Task: estimate the PBE result for ordered VSn0.5Ge0.5 (Pmmm).
Answer: density of states within about 0.2 eV of the Fermi level 0.833 states/eV per atom and mean Fermi velocity 3.569 10⁵ m/s

Task: estimate the rev-vdW-DF2 result for ordered ReS0.5Se1.5 (P3m1).
Answer: volume 19 Å³/atom

Task: estimate the LDA result for AgCu (P4/mmm) (+3% axial strain in the [001] direction).
Answer: volume 14 Å³/atom

Q: What does PBE give for titanium phosphide (TiP) (P63/mmc)?
A: The density of states at the Fermi level is 0.842 states/eV per atom, the spin polarisation near the Fermi level is 16.67 % and the largest spin moment on one atom is 0.337 μB.